Crystal  Symmetry  Case  Theory  Remark  Result
W3TlO9  P6mm  (10-10)-plane biaxial strain: -3.6%, cell clamped out of plane  PBE  doubtful  strain energy 62.34 meV per atom
berlinite (AlPO4)  P3121  +1.5% uniaxial strain along [11-20]  LDA  -  strain energy 0.450 meV per atom; uniaxial stress (+ tensile, − compressive) 0.770 GPa
γ-GaSe  R3m  -1.5% biaxial strain in the (0001) plane  LDA  -  strain energy 4.167 meV per atom; mean in-plane normal stress in the tension-positive convention -1.949 GPa
SnGeSb4Se8  Cm  under biaxial strain of +3% in the (010) plane  PET-OMat-S (machine-learned potential)  -  strain energy 3.709 meV per atom; mean in-plane normal stress in the tension-positive convention 0.554 GPa
Ge2P2Te  -  two-dimensional (2D) nanosheet, in-plane strain: -1.2%, biaxial  MACE-MPA-0 (machine-learned potential)  -  strain energy 3.971 meV per atom; average in-plane stress σ_2D (+ tensile, − compressive) -2.348 N/m
zinc-blende SnGe  -  (001)-plane biaxial strain: +3%, cell clamped out of plane  GFN1-xTB (tight binding)  -  strain energy 21.01 meV per atom; mean in-plane normal stress in the tension-positive convention 3.701 GPa
AlAsS2Se2  P-4  +2% strain applied along the [110] axis  PBE+D3(BJ)  -  strain energy 0.238 meV per atom; uniaxial stress (+ tensile, − compressive) 0.162 GPa
zinc-blende ZnTe  -  (001)-plane biaxial strain: -1.5%, cell clamped out of plane  LAK  -  strain energy 4.017 meV per atom; mean in-plane normal stress in the tension-positive convention -1.579 GPa
wurtzite AlSb  P63mc  -0.75% uniaxial strain along [0001]  RPBE+D3  -  strain energy 0.619 meV per atom; uniaxial stress (+ tensile, − compressive) -0.792 GPa
InGaAl2O6  Cm  +1.5% biaxial strain in the (010) plane, other dimensions held  MACE-MPA-0 (machine-learned potential)  -  strain energy 5.558 meV per atom; mean in-plane normal stress in the tension-positive convention 5.120 GPa
Sr2CuO3  Immm  -0.75% strain applied along the [010] axis  SevenNet-0 (machine-learned potential)  -  strain energy 0.355 meV per atom; uniaxial stress (+ tensile, − compressive) -1.016 GPa
Ba2ZrTiO6  Amm2  under biaxial strain of +2% in the (100) plane  PBE  -  strain energy 6.670 meV per atom; mean in-plane normal stress in the tension-positive convention 3.468 GPa
Ti2Pt2GeSi  R3m  +0.8% biaxial strain in the (0001) plane  optB88-vdW  doubtful: it includes the strain energy of another functional's geometry  strain energy 1.613 meV per atom
Hf3TiN4  Pm-3m  +1% strain applied along the [111] axis  SevenNet-l3i5 (machine-learned potential)  -  strain energy 0.920 meV per atom; uniaxial stress (+ tensile, − compressive) 2.634 GPa
Ge3Si7  Cm  +4.5% shear strain between [001] and [010]  SevenNet-0 (machine-learned potential)  -  strain energy 4.735 meV per atom; τ_shear 1.573 GPa
Ga2AlAs3  Imm2  [010] axis strained by +3%, remaining dimensions unchanged  PBEsol  -  strain energy 7.959 meV per atom; uniaxial stress (+ tensile, − compressive) 3.667 GPa